the gas-phase reaction P(NEtMe)3 + NH3 → P(NH2)(NEtMe)2 + HNEtMe; ωB97M-V//PBE0-D3(BJ) (remark: not checked against measurements); reaction enthalpy at 298 K 8.8 kJ/mol; Gibbs energy of reaction at 298 K and 1 bar -1 kJ/mol; Gibbs energy of reaction at 500 K and 1 bar -10 kJ/mol; Gibbs energy of reaction at 700 K and 1 bar -19 kJ/mol
homogeneous gas reaction SiF4 + SiH2 → SiH2FSiF3 (bond insertion); PW6B95-D3(BJ)//ωB97X-D3(BJ); reaction enthalpy at 298 K -191.8 kJ/mol
gas-phase ligand exchange between RhH(CO)4 and AlCl3 to form RhCl(CO)4 and AlHCl2; CCSD(T)//ωB97X-D3(BJ) (remark: not checked against measurements); reaction enthalpy at 298 K 145.0 kJ/mol
the gas-phase reaction Al(C2H5)2Cl → Al(C2H5) + CH3CH2Cl; rev-vdW-DF2//PBE0-D3(BJ) (remark: not checked against measurements); reaction enthalpy at 298 K 303.1 kJ/mol
the gas-phase ligand exchange NbBr5 + Al(CH3)2Cl → NbBr4Cl + Al(CH3)2Br; CCSD(T)//ωB97X-D3(BJ) (remark: not checked against measurements); reaction enthalpy at 298 K 2.8 kJ/mol
gas-phase reaction HfCl3(NHiPr) → HfCl3(NH2) + propene; CCSD(T)//PBE0-D3(BJ) (remark: not checked against measurements); reaction enthalpy at 298 K 76.0 kJ/mol
the gas-phase reaction CH2CHCHCHCCH → CH2CHCCCCH + H2; r2SCAN-D4//PBE0-D3(BJ) (remark: not checked against measurements); reaction enthalpy at 298 K 171.0 kJ/mol
homogeneous gas reaction GeCl4 + SiF2 → GeCl3SiClF2 (bond insertion); CCSD(T)//ωB97X-D3(BJ); reaction enthalpy at 298 K -174.9 kJ/mol
the gas-phase reaction MoO2F2 + SiH4 → MoO2HF + SiH3F; CCSD(T)//PBE0-D3(BJ) (remark: not checked against measurements); reaction enthalpy at 298 K -5.9 kJ/mol
the gas-phase reaction SnH3Me → SnH2 + CH4; r2SCAN-D4//PBE0-D3(BJ) (remark: not checked against measurements); reaction enthalpy at 298 K 60.2 kJ/mol
gas-phase reaction Al(acac)Cl2 → Al(acac)Cl + Cl, acac: acetylacetonate; r2SCAN-D4//PBE0-D3(BJ) (remark: not checked against measurements); reaction enthalpy at 298 K 516.4 kJ/mol
gas-phase reaction HfCp2(OtBu)2 → HfCp2(OH)(OtBu) + Me2C=CH2; r2SCAN-D4//PBE0-D3(BJ) (remark: not checked against measurements); reaction enthalpy at 298 K 68.7 kJ/mol
the gas-phase abstraction Ru(CH2CHCHCH2)(PhEt) + CH3 → Ru(cyclo[C(CH2CH2)CHCHCHCHCH])(CH2CHCHCH2) + CH4, PhEt: ethylbenzene; r2SCAN-D4//ωB97X-D3(BJ) (remark: the same calculation in ωB97M-V missed its lab check on transition metals' reaction enthalpies); reaction enthalpy at 298 K -17.9 kJ/mol
gas-phase reaction InMe2(tBu) → InHMe2 + Me2C=CH2; PBE0-D3(BJ) (remark: not checked against measurements); reaction enthalpy at 298 K 76.7 kJ/mol; reaction entropy at 298 K and 1 bar 148 J/(mol K)
gas-phase reaction CH3CH(CH3)CH3 → CH3C(CH3)CH3 + H; optB88-vdW//PBE0-D3(BJ) (remark: not checked against measurements); reaction enthalpy at 298 K 388.8 kJ/mol
gas-phase ligand exchange Ti(CH3CH(CH3)O)4 + AlH3 → TiH(CH3CH(CH3)O)3 + AlH2(CH3CH(CH3)O); PW6B95-D3(BJ)//ωB97X-D3(BJ) (remark: not checked against measurements); reaction enthalpy at 298 K 13.3 kJ/mol
the gas-phase reaction Ta(NtBu)H(NEtMe)2 → Ta(NtBu)(NEtMe) + HNEtMe; PBE0-D3(BJ) (remark: not checked against measurements); reaction enthalpy at 298 K 337.4 kJ/mol; reaction entropy at 298 K and 1 bar 186 J/(mol K)
abstraction GaF3(g) + CH3(g) → GaF2(g) + CH3F(g); PBE0-D3(BJ)//ωB97X-D3(BJ); reaction enthalpy at 298 K 38.8 kJ/mol
gas-phase reaction WF6 + SiH(OSiH3)3 → W(Si(OSiH3)3)F5 + HF, second reactant: a molecular model of a hydride; surface modeled: silica; PBE0-D3(BJ)//ωB97X-D3(BJ) (remark: not checked against measurements); reaction enthalpy at 298 K 143.3 kJ/mol
the gas-phase reaction MoF6 + H2 → MoHF5 + HF; CCSD(T)//PBE0-D3(BJ) (remark: not checked against measurements); reaction enthalpy at 298 K 98.5 kJ/mol
the gas-phase reaction RuCl2(CO)3 → RuCl2(CO)2 + CO; ωB97M-V//PBE0-D3(BJ) (remark: not checked against measurements); reaction enthalpy at 298 K 122.4 kJ/mol
the gas-phase ligand exchange WCl5 + AlI3 → WCl4I + AlClI2; PW6B95-D3(BJ)//ωB97X-D3(BJ) (remark: not checked against measurements; strong spin-orbit coupling is left out); reaction enthalpy at 298 K -15.8 kJ/mol
gas-phase reaction SiCl3N(CH3)2 → SiCl3NCH3 + CH3; r2SCAN-D4//PBE0-D3(BJ); reaction enthalpy at 298 K 325.7 kJ/mol
gas-phase silylation TiCpCl3 + SiH4 → Ti(SiH3)CpCl2 + HCl; ωB97M-V//ωB97X-D3(BJ) (remark: not checked against measurements); reaction enthalpy at 298 K 126.9 kJ/mol; Gibbs energy of reaction at 100 °C and 1 bar 130.8 kJ/mol; Gibbs energy of reaction at 200 °C and 1 bar 132.0 kJ/mol; Gibbs energy of reaction at 300 °C and 1 bar 133.0 kJ/mol; Gibbs energy of reaction at 400 °C and 1 bar 134.0 kJ/mol